Q: What does TASK give for magnesium aluminate spinel (space group Fd-3m) (-1.5% biaxial strain in the (110) plane)?
A: The electron effective mass m* is 0.43 m_e.

Q: What does SCAN give for BiMoN3 (space group Ama2)?
A: The electron effective mass m* is 0.41 m_e.

Task: estimate the DFT-r2SCAN result for SnPtS4 (space group Pma2).
Answer: electron effective mass m* 0.68 m_e

Q: What does DFT-PBEsol give for K3Ag2AuAs2 (space group P1)?
A: The electron effective mass m* is 0.22 m_e.

Task: estimate the mBJ result for Cu2InGaS4 (space group I-42m) (at 4.5 GPa).
Answer: electron effective mass m* 0.24 m_e

Task: estimate the GAM result for SrPbW2O8 (space group I-4).
Answer: electron effective mass m* 1.37 m_e

Task: estimate the DFT-r2SCAN result for KRb5Ag2Br4 (space group C2/m).
Answer: electron effective mass m* 0.69 m_e

Task: estimate the r2SCAN+rVV10+SOC result for Ag7Zr6F31 (space group R-3) (-1% uniaxial strain along [11-20]).
Answer: electron effective mass m* 0.72 m_e

Q: What does DFT-r2SCAN give for Ca3PClBr2 (space group P4/mmm)?
A: The electron effective mass m* is 0.43 m_e.

Q: What does mTASK give for C6H3I3 (space group P2_12_12_1) (at 1.5 GPa)?
A: The electron effective mass m* is 1.70 m_e.

Task: estimate the MVS result for BaAt2 (space group P-3m1).
Answer: electron effective mass m* 0.74 m_e

Q: What does DFT-r2SCAN give for Pb2CdSnTe4 (space group R3m)?
A: The electron effective mass m* is 0.17 m_e.

Task: estimate the BEEF-vdW result for Cs2BaZn2Se4 (space group C2/m).
Answer: electron effective mass m* 0.25 m_e

Q: What does DFT-HSE06 give for Lu8O8H7F (space group R3m) (at 10 GPa)?
A: The electron effective mass m* is 0.83 m_e.

Task: estimate the DFT (LDA) result for Na2ScAsSe2S2 (space group P2/m) (on the lattice of Na2ScSbSe2S2).
Answer: electron effective mass m* 0.24 m_e

Q: What does HSE06+D3 give for C20H16Br2 (space group P-1)?
A: The electron effective mass m* is 1.62 m_e.

Q: What does DFT-r2SCAN give for Na2TlBr3 (space group Immm)?
A: The electron effective mass m* is 0.68 m_e.

Task: estimate the r2SCAN+D3(BJ) result for AgNCO (space group P21/m) (at 1.5 GPa).
Answer: electron effective mass m* 1.54 m_e

Task: estimate the AK13 result for C22H12N2O2S (space group P-1) (at 1 GPa) (remark: doubtful).
Answer: electron effective mass m* 6.59 m_e

Q: What does DFT-PBEsol give for titanium dioxide-B (+6.75% shear strain between [001] and [010])?
A: The electron effective mass m* is 2.05 m_e.
Measurements on unstrained TiO2 (anatase, I41/amd) find an electron mass of 1 m_e (approximate).

Q: What does HSE06+D3 give for α-oxygen (at 3 GPa)?
A: The electron effective mass m* is 1.58 m_e.

Task: estimate the AM05 result for ZrTiPd2Si2 (space group R3m) (+2.4% biaxial strain in the (11-20) plane, other dimensions held) (remark: doubtful).
Answer: electron effective mass m* 0.99 m_e

Q: What does HSE06+D3(BJ) give for C27H22N2O (space group P-1) (at 2 GPa)?
A: The electron effective mass m* is 1.87 m_e.

Q: What does MGGAC give for Ag3LaGa2O6 (space group C2/m)?
A: The electron effective mass m* is 0.43 m_e.